Calculated properties

Formula	Symmetry	System	Functional	Remark	E_b(solute–vacancy), with E_b > 0 for attraction [eV]
niobium boride (NbB2)	P6/mmm	Ni diffusing by the vacancy mechanism, replacing niobium, with a niobium-site vacancy as its partner	PBEsol on r²SCAN geometries	not checked against measurements	-0.04
tantalum nitride (TaN)	P-62m	Mn diffusing by the vacancy mechanism, replacing tantalum, with a tantalum-site vacancy as its partner	RPBE on r²SCAN geometries	not checked against measurements; may not be converged with the cell's size	-0.32
Ru2Al3 intermetallic	I4/mmm	Mn diffusing by the vacancy mechanism, replacing ruthenium, with a ruthenium-site vacancy as its partner	r²SCAN	not checked against measurements	0.04
Mo2C	Pbcn	Zr migration by the vacancy mechanism, on Mo's site, paired with a vacancy of Mo, axes a < c < b	r²SCAN	not checked against measurements	0.06
TiSi2	Cmcm	Ir migration by the vacancy mechanism, on Si's site, paired with a vacancy of Si, axes a < c < b	optB86b-vdW on r²SCAN geometries	not checked against measurements	-0.13
RhAl	Pm-3m	Os migration by the vacancy mechanism, starting from Os on Al's site and a vacancy of Al, whose lowest pair has Os moved to Rh's site	r²SCAN	not checked against measurements; the host rearranges differently round the pair and the lone vacancy	0.53
hafnium carbide (HfC)	Fm-3m	Ru diffusing by the vacancy mechanism, replacing hafnium, with a hafnium-site vacancy as its partner	r²SCAN	not checked against measurements	1.11
molybdenum phosphide (MoP)	P-6m2	Au diffusing by the vacancy mechanism, replacing molybdenum, with a molybdenum-site vacancy as its partner	optB86b-vdW on r²SCAN geometries	not checked against measurements; a structure wasn't relaxed in its final electronic state	0.31
IrO2	P42/mnm	Re migration by the vacancy mechanism, on Ir's site, paired with a vacancy of Ir	r²SCAN	not checked against measurements	1.61
NbAl3	I4/mmm	Sc migration by the vacancy mechanism, on Al's site, paired with a vacancy of Al	r²SCAN	not checked against measurements	0.02
vanadium nitride (VN)	P-6m2	Mn diffusing by the vacancy mechanism, replacing vanadium, with a vanadium-site vacancy as its partner	PBEsol on r²SCAN geometries	not checked against measurements	-0.13
RuTi intermetallic	Pm-3m	Sc diffusing by the vacancy mechanism, starting from Sc_Ru + V_Ru, lowest-energy pair with Sc moved to the Ti site	PBEsol on r²SCAN geometries	not checked against measurements; a structure wasn't relaxed in its final electronic state; may not be converged with the cell's size; the host rearranges differently round the pair and the lone vacancy	0.49